Hf5Si (R32) by PET-OMat-S (machine-learned potential) (remark: without LO-TO splitting) → highest-frequency Γ mode without LO–TO splitting 313 cm⁻¹
A15 V3Au, -1.2% biaxial strain in the (001) plane by HSE (remark: without LO-TO splitting) → highest-frequency Γ mode without LO–TO splitting 289 cm⁻¹
copper zinc chloride Cu2ZnCl4 (P-42m, tetragonal), on the lattice of Cu2ZnBr4 by GFN1-xTB (tight binding) (remark: without LO-TO splitting) → highest-frequency Γ mode without LO–TO splitting 224 cm⁻¹
sodium zinc arsenide Na4ZnAs2 (R-3m, rhombohedral) by r²SCAN (remark: without LO-TO splitting) → highest-frequency Γ mode without LO–TO splitting 337 cm⁻¹
high-temperature hexagonal barium aluminate, -1.5% uniaxial strain along [0001] by GGA-PBEsol (remark: without LO-TO splitting) → highest-frequency Γ mode without LO–TO splitting 1001 cm⁻¹
Ti4In3 intermetallic (P6/mmm, hexagonal) by GGA-PBEsol (remark: without LO-TO splitting) → highest-frequency Γ mode without LO–TO splitting 276 cm⁻¹
MgZrIrAl intermetallic (F-43m, cubic) by DFT-LDA (remark: without LO-TO splitting) → highest-frequency Γ mode without LO–TO splitting 339 cm⁻¹
ordered Si0.5Sn0.5 (P63mc, hexagonal), at 2 GPa by GGA-PBEsol (remark: without LO-TO splitting) → highest-frequency Γ mode without LO–TO splitting 354 cm⁻¹
WPdNi2 intermetallic (I-4m2, tetragonal) by r²SCAN (remark: without LO-TO splitting) → highest-frequency Γ mode without LO–TO splitting 270 cm⁻¹
PdSiS3 (C2/m), -0.75% uniaxial strain along [010] by rVV10 (remark: without LO-TO splitting) → highest-frequency Γ mode without LO–TO splitting 539 cm⁻¹
HgNi intermetallic (Pm-3m, cubic), -0.75% biaxial strain in the (001) plane by PET-MAD-S 1.6 (machine-learned potential) (remark: without LO-TO splitting) → highest-frequency Γ mode without LO–TO splitting 178 cm⁻¹
Al5As3O3 (Pmm2, orthorhombic) by SOGGA (remark: without LO-TO splitting) → highest-frequency Γ mode without LO–TO splitting 1061 cm⁻¹